{"formula": "TaV2C(041) slab", "sg": "Cmcm", "xc": "r2SCAN+rVV10", "workfunction [eV]": 4.08}
{"formula": "Cu2CdSn3S8", "sg": "R-3m", "xc": "r2SCAN+rVV10", "bulk elastic modulus [GPa]": 57}
{"formula": "tetragonal WB(105) slab", "xc": "PBEsol", "specific surface energy [J/m²]": 3.15}
{"formula": "YHf2B6(0001) slab", "sg": "P6/mmm", "xc": "PBEsol", "workfunction [eV]": 3.09}
{"formula": "Nb7B4C4(001) slab", "sg": "Immm", "xc": "RPBE", "remark": "on (001), O next to Nb, H to C", "E_ads(dissociated H2O, adjacent fragments, RPBE) [eV]": 0.13}
{"formula": "Rb3TlAu6Se5", "sg": "P-62c", "xc": "G0W0 with spin-orbit coupling", "calculated E_gap [eV]": 2.55}
{"formula": "CaLa2Se4", "sg": "I-42d", "xc": "r2SCAN+rVV10", "shear modulus [GPa]": 33, "Young modulus [GPa]": 85}
{"formula": "BiGe2Te4", "sg": "C2/m", "xc": "r2SCAN+rVV10", "calculated E_gap [eV]": 0.00}
{"formula": "Bi3(Se2O5)(SeO3)3F", "sg": "P21", "xc": "r²SCAN", "ρ [g cm⁻³]": 5.59, "ΔE vs. competing phases [meV/atom]": -5, "atomisation energy per atom [eV atom⁻¹]": 3.72}
{"formula": "Y2HgO4", "sg": "C2/m", "xc": "HSE06", "calculated E_gap [eV]": 3.72}
{"formula": "BaCu2Se2(201) slab", "sg": "Pnma", "xc": "r²SCAN", "specific surface energy [J/m²]": 0.54}
{"formula": "NiGeSi(110) slab", "sg": "F-43m", "case": "NM calculation", "xc": "RPBE", "specific surface energy [J/m²]": 0.76}